Simulation summary

Calculations on the reaction C2H3O2* → C2H3O* + O* at a full inhibitor layer of acetic acid (bound by AcOH + OH* → C2H3O2* + H2O; 3.8 per nm²) on disordered RuO2 layer on Ru(0001), with 3.8 OH per nm² (a model of ruthenium's native oxide) (1.57 nm² cell) with optB88-vdW//r²SCAN+rVV10 (remark: r2SCAN+rVV10 missed its lab check on layers' densities and losses; its electronic state is in doubt; one patch of a glass that a learned potential made; the products may lie far above their lowest places) yield an energy change of reaction, with the products still adsorbed of 1.54 eV. With r²SCAN+rVV10, we obtain for dicobalt hexacarbonyl tert-butylacetylene adsorbed on a full inhibitor layer of aniline (bound by aniline → C6H6N* + ½ H2; 4.5 per nm²) on clean TiN(100) (1.78 nm² surface unit cell) a shortest H(molecule)–H(inhibitor) distance of 2.29 Å, a z-position of the precursor Co relative to the top heavy atom of the undisturbed layer of 3.8 Å and a net QTAIM (Bader) charge of the adsorbed species of -0.02 e.